Calculated properties

| compound | method | remark | standard deviation over sites beside voids of the effective correlation energy U [eV] |
|---|---|---|---|
| molecular O2 trapped interstitially in an amorphous In/Ga/Zn oxide, In:Ga:Zn = 1:1:2 | hybrid DFT (HSE06) | a learned potential made the glass; not checked against measurements, and a related check on crystals missed | 0.40 |